DFT results

## Sr2HfTiO6 (space group No. 87), +1.2% equibiaxial strain in (001)
DFT-PBEsol results
energy relative to the unstrained cell: 3.267 meV/atom
mean in-plane stress, positive in tension: 3.672 GPa